Calculated properties

formula & symmetry & functional & result \\
\hline
TaTlO$_{3}$ & P4mm, #99 & r2SCAN meta-GGA & cell volume per atom 16.1 Å³ per atom \\
Tl$_{2}$Pd$_{6}$H & P4/mmm, #123 & r2SCAN meta-GGA & computed energy gap 0.00 eV \\
Hg2SnS4 & P-42m & r2SCAN+rVV10 & ΔH$_{f}$ -0.30 eV/atom \\
MgTi2Se4 & Fd-3m & r2SCAN meta-GGA & cell volume per atom 23.1 Å³ per atom \\